Crystal & Symmetry & System & Theory & Remark & Result \\
\hline
4-layer stack of H-MoTe2 in AbA BcB CaC AcA stacking & - & stacking listed bottom to top, anions in uppercase & HSE06 on r²SCAN+rVV10 geometries & not checked against measurements & VB edge position at Γ relative to E_vac on the upper side -5.167 eV; layer-projected weight of the valence band maximum (VBM) on layer 1 from the bottom 2 %; layer-projected weight of the valence band maximum (VBM) on layer 2 from the bottom 23 %; layer-projected weight of the valence band maximum (VBM) on layer 3 from the bottom 54 %; layer-projected weight of the valence band maximum (VBM) on layer 4 from the bottom 21 %; energy of the conduction band bottom at 0.60 of the Γ-to-K line with the top-side vacuum level set to zero -3.831 eV \\
the reaction WBr2* + H* → WBr* + HBr* on Si-terminated tetragonal WSi2(112) & - & - & optB88-vdW//rev-vdW-DF2 & this method puts whole depositions too far uphill & reaction energy at infinite separation of the adsorbed species 1.59 eV \\
hexagonal tungsten carbide & - & DFT-r2SCAN optimised crystal structure & HSE06 + Boltzmann transport with a constant mean free path & the same calculation in r2SCAN missed its lab check & ordinary low-field Hall coefficient RH for B ∥ a at 295 K (negative for electrons) 12.4 ×10⁻¹⁰ m³/C; ordinary part of the weak-field Hall coefficient at 295 K for H//c (RH < 0 if electron-like) 16.1 ×10⁻¹⁰ m³/C; directionally averaged low-field Hall coefficient R0 at T = 295 K 13.6 ×10⁻¹⁰ m³/C \\
wurtzite GaN doped with 33.3% Lu on the cation sites & - & (0001) epitaxial film, -1% biaxial strain, alloy modeled by one Ga32Lu16N48 SQS & r²SCAN+rVV10 & not checked against measurements & longitudinal wave velocity along the c axis at constant electric displacement 5.82 km/s \\
amorphous Si3N4 with 4.3 NH2 and 4.3 NH per nm² & - & reaction N-H* + Hf(OtBu)4 → N-Hf(OtBu)3* + tBuOH (Hf(OtBu)4 = tetrakis(tert-butoxo)hafnium) at a full inhibitor layer of butanal (bound by butanal → C4H8O*; 0.9 per nm²), 1.16 nm² cell, gas at 10 Pa & transition-state theory on ωB97M-V//r²SCAN+rVV10 & not checked against measurements; an unconfirmed saddle; crowded by its periodic images; its edge-sharing tetrahedra may be unusually reactive; one patch of a glass that a learned potential made; the slab has a lower form; with estimated vibrations & Arrhenius activation energy of the reaction from the adsorbed state at 250 °C 0.53 eV; base-10 logarithm of the unimolecular rate constant from the adsorbed state in s⁻¹ at 250 °C 4.8 \\
gaseous SiMe2(NiPr2) & - & name: (diisopropylamido)dimethylsilicon & ωB97X-D3(BJ) & - & ZPVE 7.388 eV \\
gas-phase dissociative ionization e⁻ + TaCl3(OtBu) → TaCl3 + OtBu⁺ (rearranged) + 2 e⁻ & - & - & B2GP-PLYP-D3(BJ)//ωB97X-D3(BJ) & not checked against measurements; a ground state's spin is unsure & thermochemical threshold Eth(0 K) 10.70 eV \\
gaseous GaH2Cl⁺ & - & doublet, cation of: chlorodihydridogallium & ωB97X-D3(BJ) & - & harmonic wave number ν̃ of vibration 1 of 6 in order of increasing energy 265 cm⁻¹; harmonic wave number ν̃ of vibration 2 of 6 in order of increasing energy 436 cm⁻¹; harmonic wave number ν̃ of vibration 3 of 6 in order of increasing energy 487 cm⁻¹; harmonic wave number ν̃ of vibration 4 of 6 in order of increasing energy 575 cm⁻¹; harmonic wave number ν̃ of vibration 5 of 6 in order of increasing energy 1255 cm⁻¹; harmonic wave number ν̃ of vibration 6 of 6 in order of increasing energy 2175 cm⁻¹ \\
hexagonal gallium nitride & - & carbon substituting for nitrogen & r²SCAN with HSE06 band edges & this method missed its lab check on levels & zero-phonon line for electron capture in charge state 0 2.23 eV; Franck–Condon shift for electron capture at charge 0 0.44 eV; ⟨ħω⟩ (e⁻ capture, initial q = 0) 63 meV; HR factor S, lower limit (e⁻ capture, charge state 0) 7.0; classical energy barrier to non-radiative electron capture by the defect in charge state 0 1.84 eV; emission FWHM at room temperature for electron capture in charge state 0 0.43 eV \\
Hf0.5Zr0.5O2:Gd (Pca2₁, 6.25% cation-site substitution, 1.56% of O sites vacant for charge balance) & - & (001) epitaxial film, -3% biaxial strain, alloy modeled by one Hf15Zr15Gd2O63 SQS & LDA & not checked against measurements & a lattice parameter 5.056 angstrom; unit-cell parameter b 4.865 angstrom; c-axis length 5.160 angstrom \\
reaction TaF5(g) + 5 AlCl3(g) + 5/2 H2(g) → Ta(s) + 5 AlCl2F(g) + 5 HCl(g) & - & - & ωB97M(2) with measured sublimation enthalpies & the same calculation in ωB97M-V missed its lab check & reaction enthalpy at 298 K 4.03 eV \\
a-Al2O3 with a surface OH coverage of 7.2 per nm² & - & reaction O-[C2H5]* + MoO2Cl2 → O-MoO2Cl* + [C2H5]Cl at a full inhibitor layer of iodoethane (bound by EtI + H* → C2H5* + HI; 4.5 per nm²), 1.11 nm² surface unit cell, gas-phase pressure of 10 Pa & transition-state theory on ωB97M-V//r²SCAN+rVV10 & not checked against measurements; from a constrained structure, not a true saddle; one patch of a glass that a learned potential made; the slab has a lower form; with estimated vibrations & log10 of the net rate per site in s⁻¹ at 250 °C, ignoring competing reactions -8.8; log10 of the net rate per site in s⁻¹ at 400 °C, ignoring competing reactions -7.0; log10 of the net rate per site in s⁻¹ at 550 °C, ignoring competing reactions -5.9 \\
wurtzite aluminum nitride & P63mc & aluminum interstitial, charge +1, atom: N with 5 Al at 1.91 to 2.13 Å, 1.9 Å from the defect & r2SCAN & - & QTAIM atomic charge of N in the ground state -2.46 e; shift in the QTAIM atomic charge of N from its value in the defect-free crystal -0.06 e \\
a free-standing (001) film of 3 cation layers cut from polar orthorhombic (Pca21) ZrO2 & - & polar axis c, with 2 H2O taken up on each face and 1 × (H⁺ taken off on the positive face and H⁺ added on the negative face) per 27 Å² cell & LDA on r²SCAN+rVV10 geometries & not checked against measurements & γ_surf (mean of both faces, relative to the crystal and free H2O at 0 K) -0.60 J/m^2; relative energy ΔE taking the bulk m-phase (P21/c) and isolated H2O at 0 K as zero -293.0 meV per cation; ΔE_bulk of the parent phase relative to the m-phase (P21/c) 40.1 meV per cation \\
reaction Rh(acac)(CO)2(g) + Al(C2H5)3(g) → RhAl(s) + CH3CCC(CH3)O(g) + CH3CHO(g) + 2 C2H4(g) + 2 CO(g) + 2 H2(g) & - & acac: acetylacetonate & ωB97M-V with measured sublimation enthalpies and rev-vdW-DF2's formation energy of the solid & this method missed its lab check & reaction enthalpy at 298 K 2.51 eV \\
one added water molecule (whole or as two hydroxyls) in amorphous Ga-Zn oxide (Ga:Zn = 1:5) & - & charge 0, as two hydroxyls, with O bonded to Ga at 1.83 Å, Zn at 1.89 Å, and O bonded to Zn at 1.97 Å, Zn at 2.07 Å & r2SCAN & a learned potential made the glass & highest defect-mode frequency in the harmonic, fixed-host approximation 3717 cm⁻¹; mean atoms-in-molecules (AIM) charge of that oxygen -1.27 e \\
Hf0.5Zr0.5O2:Co (Pca2₁, 6.25% cation-site substitution, 3.12% of O sites vacant for charge balance) & - & σ = 0, single SQS configuration, Hf15Zr15Co2O62 & HSE06 & not checked against measurements & polycrystalline bulk modulus in the Hill approximation 206 GPa; polycrystalline shear modulus in the Hill approximation 98 GPa \\
Fd-3m silicon host with nitrogen impurities at 3.12% occupancy of the Si site (1.5×10²¹ cm⁻³) & - & periodic dopant array, charge state q = 0, cell fixed to the undoped r2SCAN lattice, local symmetry 3m, no SOC & r2SCAN & not checked against measurements; another form is close in energy, and other methods may prefer it & mag. moment/dopant 1 μB; μ(N) 0.06 μB; magnetic moment on the atoms neighboring N 0.23 μB \\
Ir(111), with a quarter layer of O in fcc hollows (2×2) & - & C atom (in C3H5O; bonded to 3 H and C) of reacted EtCOOH (split into C3H5O (on Ir and O) and OH (on Ir)), coverage 0.98 per nm² & r²SCAN+rVV10 & other products may be lower & r(C-H) 1.09 angstrom; bond distance R(C–C) 1.52 angstrom; vertical offset Δz from the highest non-H atom of the pre-adsorption surface 3.5 angstrom \\
amorphous In-Ga-Zn-O (In:Ga:Zn = 2:2:1) & - & O atom (bonded to 2 In and 2 Ga; 3.96 Å from the defect) at interstitial H (charge -1; as H on metal; nearest metals Ga at 1.7 Å, Zn at 1.8 Å, Zn at 2.7 Å, Ga at 3.0 Å and Ga at 3.1 Å) & r2SCAN & such values missed their lab check; a learned potential made the glass; usually not the lowest form at this charge & oxygen-17 quadrupolar coupling C_Q -2.33 MHz; quadrupole asymmetry parameter η 0.63 \\
interstitial O near the a-Al2O3/a-InGaZn4O7 interface & - & distance to interface 2 = 2.3 Å, in a-Al2O3, CN(Al) = 3 at q = 0, CN(Al) = 3 at q = -2 & r2SCAN & one site in one model; the defect moves or rebonds away from this site; not converged with the cell's size; the same calculation in HSE06 missed its lab check & effective correlation energy U_eff at charge state -1 -0.13 eV \\
perovskite SrTiO3:Ca (4 Ca_Sr per 8 f.u.) & - & one quasi-random cell, (001) film at -1% biaxial strain, space group Pm, pseudocubic axes a ≤ b, single domain at 0 K and fixed strain & LDA & the same calculation in r2SCAN+rVV10 missed its lab check; the perovskite cell's tilts and polarity may come from its cation order; for one orientation of the dopants; the cell is polar, so this may be a frozen ferroelectric's response; omits the quantum motion that keeps real SrTiO3 non-polar & average total (electronic + ionic) dielectric constant 108; static relative permittivity along the film normal 80.7; static εr (E ∥ a) 120; static dielectric constant along b 124; static εr along c 80.7 \\
amorphous In-Ga-Zn-O (In:Ga:Zn = 5:1:3) & - & O atom (bonded to 1 In and 2 Ga; 3.15 Å from the defect) at an O vacancy (charge +2; the missing O was bonded to 1 In, 1 Ga and 2 Zn; nearest metals Zn at 2.0 Å, Zn at 2.3 Å, In at 2.6 Å, Ga at 2.9 Å and Ga at 3.2 Å) & HSE06 on r²SCAN geometries & such values missed their lab check; a learned potential made the glass; includes a lasting rearrangement of the glass & oxygen-17 quadrupolar coupling C_Q 5.16 MHz \\
180° polarization domain wall on (10-10) in wurtzite-structure Al0.083Ga0.917N & - & IDB* boundary (zigzag), random-alloy model with 216 sites, one configuration only & r²SCAN+rVV10 & - & ⟨d(Ga)⟩ in the domain interior 1.944 angstrom; ⟨d(Al)⟩ in the domain interior 1.893 angstrom; avg. Ga bond length, DW region 1.938 angstrom; avg. Al bond length, DW region 1.888 angstrom \\
gas-phase dissociative electron attachment e⁻ + Ru(EtCp)Et(CO) → RuEt(CO) + EtCp⁻ & - & - & r²SCAN-D4//ωB97X-D3(BJ) & not checked against measurements & thermochemical threshold Eth(0 K) 2.39 eV \\
amorphous In-Ga-Zn-O (In:Ga:Zn = 1:2:1) & - & In atom (bonded to 6 O; 3.52 Å from the defect) at an O vacancy holding one H (charge -1; as H on metal; the missing O was bonded to 1 In, 2 Ga and 1 Zn; nearest metals Ga at 1.8 Å, In at 2.0 Å, In at 2.2 Å, Zn at 2.5 Å and In at 3.2 Å) & r2SCAN & such values missed their lab check, which had only other elements; a learned potential made the glass; the structure isn't a minimum in HSE06; metals trap two of the electrons, and in HSE06 such forms are almost never as stable as charge +1 & C_Q(¹¹⁵In) -410 MHz; quadrupole asymmetry parameter η 0.59 \\
wurtzite AlN doped with 33.3% Gd on the cation sites & - & (0001) film, in-plane biaxial strain -2%, a single quasi-random Al32Gd16N48 configuration, best (lowest) unconstrained path found for reversing P in 48 f.u. & r²SCAN+rVV10 & 4f levels left out & volume per cation site at the transition state 25.48 Å³; c/a ratio in the transition-state geometry 1.663; theoretical band gap (at the transition state) 3.05 eV \\
InGaZnO4 quenched into the amorphous state at 270 K ps⁻¹ & - & Zn atom (bonded to 4 O; 3.82 Å from the defect) at an O vacancy (charge +2; the missing O was bonded to 2 In and 1 Ga; nearest metals In at 2.6 Å, In at 2.6 Å, Zn at 2.8 Å, In at 2.9 Å and Ga at 3.1 Å) & LAK on r²SCAN geometries & such values missed their lab check; a learned potential made the glass & ⁶⁷Zn C_Q 43.8 MHz \\
Pt in place of one W atom 2.2 Å below the W(110) surface & - & - & rev-vdW-DF2 & this method missed its lab check on pure metals & E_f(Pt_W) with respect to solid Pt and W 0.80 eV; segregation energy E_seg with respect to the same type of site at a depth of 4.4 Å (negative if this site is favoured) -0.04 eV \\
SiHCl2* → SiHCl* + Cl* on the Mo/Si-terminated (110) surface of tetragonal MoSi2 & - & - & rev-vdW-DF2 & this method missed its lab check & ETS − EIS, with the adsorbed reactant as initial state 0.14 eV \\
amorphous solid Cu80C20 & - & melt-quench model & PBEsol & some light atoms bonded to each other; not fully relaxed; a learned potential made the glass & electronic DOS N(εF) per atom 0.27 states/(eV atom) \\
Ga2O3 with an amorphous structure & - & Ga atom (bonded to 5 O at 1.87 to 2.07 Å), non-defective cell, melt-quench realization 4 & HSE06 on r²SCAN geometries & such values missed their lab check; a learned potential made the glass & ⁷¹Ga quadrupole coupling constant (C_Q) -16.1 MHz \\